First-principles data

Formula & Case & Method & Remark & Formation energy relative to monoclinic P21/c bulk and gas-phase H$_{2}$O at 0 K [meV per cation] \\
\hline
free-standing (-111) slab of monoclinic (P21/c) Hf$_{0.5}$Zr$_{0.5}$O$_{2}$ with 5 cation layers & alternating Hf and Zr planes, 4 H$_{2}$O adsorbed per 44 Å² cell on each surface & LDA on r2SCAN+rVV10 geometries & not checked against measurements & -228.4 \\